Calculated properties

HSE06 hybrid DFT predicts that the Nb_{Hf}-Zr_{Hf} complex in monoclinic HfO2 (charge 0, spin 1/2, about C1 symmetry, nucleus: Nb with 7 O at 2.00 to 2.26 Å, part of the defect and with the most spin) (remark: not checked against measurements) has a nuclear quadrupole coupling constant for niobium-93 of 123 MHz and an electric field gradient asymmetry parameter of 0.79. PBEsol on HSE06 geometries predicts that Nb on Zr's site next to Si on Zr's site in monoclinic ZrO2 (P21/c) (charge -1, spin 1, about C1 symmetry, nucleus: Nb with 7 O at 2.15 to 2.30 Å, part of the defect and with the most spin) (remark: not checked against measurements) has a nuclear quadrupole coupling constant for niobium-93 of -30.6 MHz.